Simulation summary

HfTiTaN3 (space group P-3m1), ordered, space group P-3m1, 33% unlike pairs by PBE (remark: doubtful: it includes the strain energy of another functional's geometry) -> formation energy per atom -1.56 eV/atom
B2 PbTe, at the lattice parameters of InTe by PBE -> calculated E_gap 0.00 eV [measured: unstrained PbTe (phase not stated): band gap = 0.31 eV (300 K, at L point)]